First-principles data

With DFT-r2SCAN, we obtain for TaW3B4 (Pmm2) a number of electrons in occupied 5d states per Ta atom of 4.0, a tantalum 5d band centre (filled states only, Fermi level at zero) of -4.12 eV, a number of electrons in occupied 5d states per W atom of 4.9, a tungsten 5d band centre (filled states only, Fermi level at zero) of -4.28 eV, a number of electrons in occupied 2p states per B atom of 2.5 and a boron 2p band centre (filled states only, Fermi level at zero) of -6.01 eV.
With r2SCAN+rVV10, we obtain for Na2Pb3CeSe6 (C2/m) a number of electrons in occupied 6s states per Pb atom of 1.9, an occupied Pb 6s band centre relative to the VBM of -6.99 eV, a number of electrons in occupied 6p states per Pb atom of 1.6, a number of electrons in occupied 5d states per Ce atom of 2.1, a number of electrons in occupied 4f states per Ce atom of 1.1 and an occupied Ce 4f band centre relative to the VBM of -0.91 eV.
Calculations on Cs2(OH)Br (P21/m) with r2SCAN+rVV10 yield a number of electrons in occupied 5p states per Cs atom of 5.9, an occupied Cs 5p band centre relative to the VBM of -6.99 eV, a number of electrons in occupied 2p states per O atom of 5.2, an occupied O 2p band centre relative to the VBM of -1.04 eV, a number of electrons in occupied 1s states per H atom of 0.3 and an occupied H 1s band centre relative to the VBM of -3.77 eV.
Calculations on Sr3Pt4Sb4 (Immm) with r2SCAN+rVV10 yield a number of electrons in occupied 5d states per Pt atom of 9.3, a platinum 5d band centre (filled states only, Fermi level at zero) of -3.31 eV, a number of electrons in occupied 5s states per Sb atom of 1.7, an antimony 5s band centre (filled states only, Fermi level at zero) of -10.02 eV, a number of electrons in occupied 5p states per Sb atom of 3.8 and an antimony 5p band centre (filled states only, Fermi level at zero) of -3.48 eV.
With DFT-r2SCAN, we obtain for Y6C2NSe3 (C2/m) a number of electrons in occupied 4d states per Y atom of 1.7, an yttrium 4d band centre (filled states only, Fermi level at zero) of -3.19 eV, a number of electrons in occupied 2p states per C atom of 3.4, a carbon 2p band centre (filled states only, Fermi level at zero) of -2.07 eV, a number of electrons in occupied 2p states per N atom of 4.2 and a nitrogen 2p band centre (filled states only, Fermi level at zero) of -3.40 eV.
With DFT-r2SCAN, we obtain for ZnGa5Sn (P4/mmm) a number of electrons in occupied 5s states per Sn atom of 1.4, a tin 5s band centre (filled states only, Fermi level at zero) of -6.64 eV, a number of electrons in occupied 5p states per Sn atom of 2.3 and a tin 5p band centre (filled states only, Fermi level at zero) of -3.44 eV.
With r2SCAN+U, we obtain for AgCoF4 (P-1) a number of electrons in occupied 4d states per Ag atom of 9.9, an occupied Ag 4d band centre relative to the VBM of -0.80 eV, a number of electrons in occupied 3d states per Co atom of 6.7, an occupied Co 3d band centre relative to the VBM of -5.82 eV, a number of electrons in occupied 2p states per F atom of 5.7 and an occupied F 2p band centre relative to the VBM of -4.19 eV.
With DFT-r2SCAN, we obtain for SrCu4Al6 (P-6m2) a number of electrons in occupied 3d states per Cu atom of 9.7, a copper 3d band centre (filled states only, Fermi level at zero) of -3.95 eV, a number of electrons in occupied 3p states per Al atom of 2.4 and an aluminum 3p band centre (filled states only, Fermi level at zero) of -3.72 eV.
Calculations on C2H8AuClN4S2 (C2/c) with r2SCAN+rVV10 yield a number of electrons in occupied 1s states per H atom of 0.5, an occupied H 1s band centre relative to the VBM of -8.63 eV, a number of electrons in occupied 3p states per S atom of 4.3, an occupied S 3p band centre relative to the VBM of -2.75 eV, a number of electrons in occupied 3p states per Cl atom of 5.7 and an occupied Cl 3p band centre relative to the VBM of -1.84 eV.
Calculations on TaVO5 (P21/c) with DFT-r2SCAN yield a number of electrons in occupied 5d states per Ta atom of 2.2, an occupied Ta 5d band centre relative to the VBM of -3.71 eV, a number of electrons in occupied 3d states per V atom of 2.9, an occupied V 3d band centre relative to the VBM of -3.33 eV, a number of electrons in occupied 2p states per O atom of 4.8 and an occupied O 2p band centre relative to the VBM of -2.31 eV.
Calculations on Ca2PdCu3As4 (P-4m2) with DFT-r2SCAN yield a number of electrons in occupied 4d states per Pd atom of 9.4, a palladium 4d band centre (filled states only, Fermi level at zero) of -3.26 eV, a number of electrons in occupied 3d states per Cu atom of 9.7, a copper 3d band centre (filled states only, Fermi level at zero) of -3.44 eV, a number of electrons in occupied 4s states per As atom of 1.8 and an arsenic 4s band centre (filled states only, Fermi level at zero) of -11.37 eV.
Calculations on HfZr2Ir2CuAl3 (Amm2) with DFT-r2SCAN yield a number of electrons in occupied 3d states per Cu atom of 9.7, a copper 3d band centre (filled states only, Fermi level at zero) of -4.16 eV, a number of electrons in occupied 3p states per Al atom of 2.4 and an aluminum 3p band centre (filled states only, Fermi level at zero) of -3.30 eV.
With DFT-r2SCAN, we obtain for W2Pd3Pt (Pmm2) a number of electrons in occupied 5d states per W atom of 4.8, a tungsten 5d band centre (filled states only, Fermi level at zero) of -3.12 eV, a number of electrons in occupied 4d states per Pd atom of 9.1, a palladium 4d band centre (filled states only, Fermi level at zero) of -3.82 eV, a number of electrons in occupied 5d states per Pt atom of 8.8 and a platinum 5d band centre (filled states only, Fermi level at zero) of -4.28 eV.
With DFT-r2SCAN, we obtain for IrPd3Sn4 (Pm) a number of electrons in occupied 5p states per Sn atom of 2.5 and a tin 5p band centre (filled states only, Fermi level at zero) of -3.51 eV.
With DFT-r2SCAN, we obtain for Au2InSb (P-6m2) a number of electrons in occupied 5s states per Sb atom of 1.8, an antimony 5s band centre (filled states only, Fermi level at zero) of -9.39 eV, a number of electrons in occupied 5p states per Sb atom of 3.4 and an antimony 5p band centre (filled states only, Fermi level at zero) of -3.44 eV.
Calculations on wilkmanite (Ni3Se4) with DFT-r2SCAN yield a number of electrons in occupied 3d states per Ni atom of 8.6, a nickel 3d band centre (filled states only, Fermi level at zero) of -2.53 eV, a number of electrons in occupied 4p states per Se atom of 4.5 and a selenium 4p band centre (filled states only, Fermi level at zero) of -3.95 eV.
Calculations on Cs2MoO2S2 (P21/c) with r2SCAN+rVV10 yield a number of electrons in occupied 5p states per Cs atom of 6.0, an occupied Cs 5p band centre relative to the VBM of -6.88 eV, a number of electrons in occupied 4d states per Mo atom of 4.1, an occupied Mo 4d band centre relative to the VBM of -3.58 eV, a number of electrons in occupied 2p states per O atom of 4.7 and an occupied O 2p band centre relative to the VBM of -2.82 eV.
Calculations on CaZn3F8 (Cm) with DFT-r2SCAN yield a number of electrons in occupied 3d states per Zn atom of 10, an occupied Zn 3d band centre relative to the VBM of -3.06 eV, a number of electrons in occupied 2p states per F atom of 5.8 and an occupied F 2p band centre relative to the VBM of -2.73 eV.
Calculations on C8H13BaCoNO10 (P-1) with r2SCAN+U+rVV10 yield a number of electrons in occupied 5p states per Ba atom of 6.0, an occupied Ba 5p band centre relative to the VBM of -11.07 eV, a number of electrons in occupied 3d states per Co atom of 7.2, an occupied Co 3d band centre relative to the VBM of -2.34 eV, a number of electrons in occupied 2p states per C atom of 2.4 and an occupied C 2p band centre relative to the VBM of -5.96 eV.
Calculations on CsK2Pt3P2 (R-3m) with r2SCAN+rVV10 yield a number of electrons in occupied 5p states per Cs atom of 5.9, a cesium 5p band centre (filled states only, Fermi level at zero) of -9.48 eV, a number of electrons in occupied 3p states per K atom of 6.0, a potassium 3p band centre (filled states only, Fermi level at zero) of -14.45 eV, a number of electrons in occupied 5d states per Pt atom of 9.0 and a platinum 5d band centre (filled states only, Fermi level at zero) of -3.04 eV.
With DFT-r2SCAN, we obtain for La3SnO6 (Cmc21) a number of electrons in occupied 5p states per Sn atom of 1.1, a tin 5p band centre (filled states only, Fermi level at zero) of -5.41 eV, a number of electrons in occupied 2p states per O atom of 4.8 and an oxygen 2p band centre (filled states only, Fermi level at zero) of -4.23 eV.
With r2SCAN+rVV10, we obtain for La6RhBi2 (P-62m) a number of electrons in occupied 5d states per La atom of 2.2, a lanthanum 5d band centre (filled states only, Fermi level at zero) of -1.60 eV, a number of electrons in occupied 4f states per La atom of 0.1, a lanthanum 4f band centre (filled states only, Fermi level at zero) of -1.41 eV, a number of electrons in occupied 4d states per Rh atom of 8.3 and a rhodium 4d band centre (filled states only, Fermi level at zero) of -2.54 eV.
With DFT-r2SCAN, we obtain for Mn2Co2IrPtGa2 (P-4m2) a number of electrons in occupied 5d states per Pt atom of 9.0, a platinum 5d band centre (filled states only, Fermi level at zero) of -4.07 eV, a number of electrons in occupied 4s states per Ga atom of 1.2, a gallium 4s band centre (filled states only, Fermi level at zero) of -7.60 eV, a number of electrons in occupied 4p states per Ga atom of 2.6 and a gallium 4p band centre (filled states only, Fermi level at zero) of -4.02 eV.
With DFT-r2SCAN, we obtain for Sr2Pt3Si5 (Ibam) a number of electrons in occupied 5d states per Pt atom of 9.0, a platinum 5d band centre (filled states only, Fermi level at zero) of -4.27 eV, a number of electrons in occupied 3p states per Si atom of 3.0 and a silicon 3p band centre (filled states only, Fermi level at zero) of -3.81 eV.
Calculations on Cd2Ga3CrO8 (R-3m) with r2SCAN+U yield a number of electrons in occupied 3d states per Cr atom of 4.1, an occupied Cr 3d band centre relative to the VBM of -1.64 eV, a number of electrons in occupied 2p states per O atom of 5.1 and an occupied O 2p band centre relative to the VBM of -2.84 eV.
Calculations on CrP4O11 (P21/c) with r2SCAN+U yield a number of electrons in occupied 3d states per Cr atom of 4.3, an occupied Cr 3d band centre relative to the VBM of -1.66 eV, a number of electrons in occupied 3p states per P atom of 0.8, an occupied P 3p band centre relative to the VBM of -8.10 eV, a number of electrons in occupied 2p states per O atom of 4.6 and an occupied O 2p band centre relative to the VBM of -6.39 eV.
With DFT-r2SCAN, we obtain for VGe (P213) a number of electrons in occupied 3d states per V atom of 4.0, a vanadium 3d band centre (filled states only, Fermi level at zero) of -1.65 eV, a number of electrons in occupied 4s states per Ge atom of 1.4, a germanium 4s band centre (filled states only, Fermi level at zero) of -8.85 eV, a number of electrons in occupied 4p states per Ge atom of 2.9 and a germanium 4p band centre (filled states only, Fermi level at zero) of -3.47 eV.
With DFT-r2SCAN, we obtain for shandite Ni3Pb2S2 a number of electrons in occupied 3d states per Ni atom of 8.9, a nickel 3d band centre (filled states only, Fermi level at zero) of -1.78 eV, a number of electrons in occupied 6s states per Pb atom of 1.8, a lead 6s band centre (filled states only, Fermi level at zero) of -8.58 eV, a number of electrons in occupied 6p states per Pb atom of 2.2 and a lead 6p band centre (filled states only, Fermi level at zero) of -3.47 eV.
With r2SCAN+U, we obtain for Rb3VF6 (C2/m) a number of electrons in occupied 4p states per Rb atom of 6.0, an occupied Rb 4p band centre relative to the VBM of -10.46 eV, a number of electrons in occupied 3d states per V atom of 2.9, an occupied V 3d band centre relative to the VBM of -2.35 eV, a number of electrons in occupied 2p states per F atom of 5.7 and an occupied F 2p band centre relative to the VBM of -4.51 eV.
Calculations on NiCo2MnTe6 (R3) with DFT-r2SCAN yield a number of electrons in occupied 5s states per Te atom of 1.9, a tellurium 5s band centre (filled states only, Fermi level at zero) of -11.77 eV, a number of electrons in occupied 5p states per Te atom of 4.3 and a tellurium 5p band centre (filled states only, Fermi level at zero) of -3.52 eV.
With r2SCAN+rVV10, we obtain for Hg2SIBr (C2/m) a number of electrons in occupied 4p states per Br atom of 5.5 and an occupied Br 4p band centre relative to the VBM of -2.27 eV.
Calculations on LaNi2Ga2 (I4/mmm) with DFT-r2SCAN yield a number of electrons in occupied 4s states per Ga atom of 1.2, a gallium 4s band centre (filled states only, Fermi level at zero) of -6.54 eV, a number of electrons in occupied 4p states per Ga atom of 2.3 and a gallium 4p band centre (filled states only, Fermi level at zero) of -3.20 eV.